Computed values

ferroelectric LiTaO3 (space group R3c)
functional: HSE06 with spin-orbit coupling
CBM spin splitting (HSE06): 13 meV
Eg (HSE06+SOC): 5.26 eV
HSE06 spin splitting at the valence band maximum: 9 meV
HSE06 Rashba coefficient αR at the CBM: 0.30 eV Å
HSE06 lowest direct band gap minus fundamental band gap, both including spin–orbit coupling: 0.03 eV
valence-band-edge valley splitting calculated with HSE06: 9 meV
observed: band gap 4.7 eV

silver bismuth mercury iodide (AgBiHgI6) (space group C2)
functional: HSE06 with spin-orbit coupling
CBM spin splitting (HSE06): 358 meV

potassium zinc bismuth phosphide (K4Zn4BiP3) (space group Pmm2)
functional: HSE06 with spin-orbit coupling
CBM spin splitting (HSE06): 0.000 meV
HSE06 Rashba coefficient αR at the CBM: 0.29 eV Å
fraction of the CBM spin texture along a single axis (HSE06): 99 %
overall single-axis fraction of the CBM spin texture (HSE06): 99 %

PbZn2PI3 (space group Pm)
functional: HSE06 with spin-orbit coupling
CBM spin splitting (HSE06): 361 meV
Eg (HSE06+SOC): 1.81 eV
uniaxial share of the spin texture around the valence band maximum, calculated with HSE06: 96 %
HSE06 spin splitting at the valence band maximum: 208 meV
HSE06 Rashba coefficient αR at the VBM: 1.45 eV Å
HSE06 lowest direct band gap minus fundamental band gap, both including spin–orbit coupling: 0.49 eV

RbZn4AsP2 (space group P4/mmm)
functional: HSE06 with spin-orbit coupling
CBM spin splitting (HSE06): 0.000 meV
Eg (HSE06+SOC): 0.91 eV
HSE06 spin splitting at the valence band maximum: 0.000 meV
ΔSO (HSE06+SOC): 0.164 eV
HSE06 Rashba coefficient αR at the CBM: 0.00 eV Å
HSE06 Rashba coefficient αR at the VBM: 0.00 eV Å

Al(SeH)Se (space group Pma2)
functional: HSE06 with spin-orbit coupling
CBM spin splitting (HSE06): 0.000 meV
Eg (HSE06+SOC): 3.77 eV
uniaxial share of the spin texture around the valence band maximum, calculated with HSE06: 100 %
HSE06 spin splitting at the valence band maximum: 31 meV
HSE06 Rashba coefficient αR at the CBM: 0.02 eV Å
HSE06 Rashba coefficient αR at the VBM: 0.36 eV Å

ordered LaI1.5Cl1.5 (space group P-6)
functional: HSE06 with spin-orbit coupling
CBM spin splitting (HSE06): 0.000 meV
Eg (HSE06+SOC): 3.48 eV
HSE06 spin splitting at the valence band maximum: 0.000 meV
CBM k-linear spin-splitting strength (HSE06+SOC): 0.00 eV Å
HSE06 Rashba coefficient αR at the VBM: 0.03 eV Å
HSE06 lowest direct band gap minus fundamental band gap, both including spin–orbit coupling: 0.00 eV